First-principles data

| Formula | Case | Method | Remark | Thermochemical threshold energy at 0 K [eV] |
|---|---|---|---|---|
| dissociative electron attachment to gas-phase HfO yielding O⁻ and Hf | - | ωB97M-V//ωB97X-D3(BJ) | not checked against measurements; includes a large, rough spin-orbit shift; an atom's spin-orbit lowering may be too small | 6.73 |
| dissociative electron attachment to gas-phase Fe(C2H4)(CO)3 producing Fe(CO)3⁻ and C2H4 | - | PBE0-D3(BJ)//ωB97X-D3(BJ) | not checked against measurements; a ground state's spin is unsure | -0.40 |
| dissociative electron capture by gaseous HfO2 to give HfO + O⁻ | - | ωB97M-V//ωB97X-D3(BJ) | not checked against measurements | 3.81 |
| gas-phase EI fragmentation pathway MoHF4 + e⁻ → MoF4 + H⁺ + 2e⁻ | - | PBE0-D3(BJ)//ωB97X-D3(BJ) | not checked against measurements | 15.30 |
| dissociative electron attachment to gas-phase TaCl5(C2H4) producing TaCl5⁻ and C2H4 | - | r²SCAN-D4//ωB97X-D3(BJ) | not checked against measurements | -2.08 |
| gas-phase ion-pair formation e⁻ + Ge(dmamp)2 → Ge(dmamp)⁺ + dmamp⁻ + e⁻ | dmamp: 1-dimethylamino-2-methyl-2-propoxo | B2GP-PLYP-D3(BJ)//ωB97X-D3(BJ) | not checked against measurements | 7.35 |
| dissociative electron attachment to gas-phase Cr(PF3)2 producing Cr(PF3)⁻ and PF3 | - | ωB97M-V//ωB97X-D3(BJ) | not checked against measurements | -0.50 |
| gas-phase dissociative electron attachment e⁻ + Si(CH2SiMe3)Cl3 → SiCl3 + CH2SiMe3⁻ | - | r²SCAN-D4//ωB97X-D3(BJ) | not checked against measurements | 3.03 |
| gas-phase dissociative ionization e⁻ + AuMe(C2H4) → Au(C2H4) + CH3⁺ + 2 e⁻ | - | PBE0-D3(BJ)//ωB97X-D3(BJ) | not checked against measurements | 13.26 |
| the gas-phase dissociative ionization e⁻ + In(SiH3)3 → In(SiH3)2⁺ + SiH3 + 2 e⁻ | - | PBE0-D3(BJ)//ωB97X-D3(BJ) | not checked against measurements | 8.59 |
| gas-phase dissociative electron attachment e⁻ + ZnEtCl → ZnCl⁻ + C2H5 | - | r²SCAN-D4//ωB97X-D3(BJ) | not checked against measurements | 0.68 |
| gas-phase dissociative ionization e⁻ + SnH2(py) → SnH(py) + H⁺ + 2 e⁻ | py: pyridine | B2GP-PLYP-D3(BJ)//ωB97X-D3(BJ) | not checked against measurements | 16.20 |
| the gas-phase ion-pair formation e⁻ + HfO → Hf⁺ + O⁻ + e⁻ | - | r²SCAN-D4//ωB97X-D3(BJ) | not checked against measurements; includes a large, rough spin-orbit shift; an atom's spin-orbit lowering may be too small | 13.29 |
| gas-phase dissociative ionization e⁻ + AlH2(NHtBu) → AlH2⁺ + NHtBu + 2 e⁻ | - | r²SCAN-D4//ωB97X-D3(BJ) | not checked against measurements | 11.38 |
| gas-phase ion-pair formation e⁻ + CH2CHO → CH2=C=O⁺ + H⁻ + e⁻ | parent molecule: vinoxy radical | B2GP-PLYP-D3(BJ)//ωB97X-D3(BJ) | not checked against measurements | 10.41 |
| the gas-phase dissociative electron attachment e⁻ + SiF3(OtBu) → SiF2(OtBu) + F⁻ | - | PBE0-D3(BJ)//ωB97X-D3(BJ) | not checked against measurements | 3.55 |
| O⁺ + Cl + 2e⁻ channel of gas-phase ClO electron ionization | - | CCSD(T)//ωB97X-D3(BJ) | not checked against measurements | 16.11 |
| gas-phase reaction e + RuF2(CO) → CO⁺ + RuF2 + 2e | - | B2GP-PLYP-D3(BJ)//ωB97X-D3(BJ) | not checked against measurements | 15.08 |
| the gas-phase dissociative electron attachment e⁻ + Sc(SiH3)3 → Sc(SiH3)2⁻ + SiH3 | - | CCSD(T)//ωB97X-D3(BJ) | not checked against measurements; a ground state's spin is unsure | 0.87 |
| gas-phase dissociative electron attachment e⁻ + Ta(NtBu)(NEtMe)2 → Ta(NtBu)(NEtMe) + NEtMe⁻ | - | PBE0-D3(BJ)//ωB97X-D3(BJ) | not checked against measurements | 3.42 |
| gas-phase dissociative ionization e⁻ + nBuNH2 → CH3CH2CH2CH2NH⁺ (rearranged) + H + 2 e⁻ | parent molecule: butylamine | CCSD(T)//ωB97X-D3(BJ) | - | 9.41 |
| dissociative electron capture by gaseous AlI2 to give AlI + I⁻ | - | ωB97M-V//ωB97X-D3(BJ) | not checked against measurements | -1.48 |
| reaction ZnCl2(PH3)(g) + e⁻ → ZnCl2⁻(g) + PH3⁺(g) + e⁻ | - | CCSD(T)//ωB97X-D3(BJ) | not checked against measurements | 9.18 |
| the gas-phase dissociative electron attachment e⁻ + SiF2Br → SiFBr⁻ + F | - | PBE0-D3(BJ)//ωB97X-D3(BJ) | not checked against measurements | 3.54 |
| gas-phase dissociative ionization e⁻ + Ru(allyl)2(cod) → Ru(allyl)2 + cod⁺ + 2 e⁻ | cod: 1,5-cyclooctadiene | r²SCAN-D4//ωB97X-D3(BJ) | not checked against measurements; a ground state's spin is unsure | 10.66 |
| gas-phase ion-pair formation e⁻ + SiMe(OEt)2 → SiMe(OEt)⁺ + OEt⁻ + e⁻ | - | CCSD(T)//ωB97X-D3(BJ) | not checked against measurements | 9.58 |
| gas-phase DEA reaction ReBr3 + e⁻ → ReBr2⁻ + Br | - | r²SCAN-D4//ωB97X-D3(BJ) | not checked against measurements | 0.97 |
| SnI2⁺ (rearranged) + H + 2e⁻ channel in the electron ionization of gas-phase SnHI2 | - | CCSD(T)//ωB97X-D3(BJ) | not checked against measurements | 9.95 |
| gas-phase dissociative electron attachment e⁻ + NiCl2(OMe2) → NiCl2⁻ + Me2O | - | r²SCAN-D4//ωB97X-D3(BJ) | not checked against measurements | -1.80 |
| gas-phase DEA reaction BHF + e⁻ → BH⁻ + F | - | ωB97M-V//ωB97X-D3(BJ) | not checked against measurements | 6.15 |
| gas-phase dissociative electron attachment e⁻ + SiCpF2 → SiCpF⁻ (rearranged) + F | - | r²SCAN-D4//ωB97X-D3(BJ) | not checked against measurements | 4.24 |
| gas-phase dissociative electron attachment e⁻ + IrCp(CO)(N2) → Ir(CO)(N2) + Cp⁻ | - | B2GP-PLYP-D3(BJ)//ωB97X-D3(BJ) | not checked against measurements | 1.88 |